DFT results

crystal  space group  theory  result
Fe15InC16O48  P-1, triclinic  r2SCAN+U  maximum on-site magnetic moment 3.52 μB; saturation magnetization 0.04 T; energy by which FM order is favored over the best competing order -5 meV per magnetic atom
ReV5Si2  P42/nnm, tetragonal  r²SCAN  volume 12.9 A^3/atom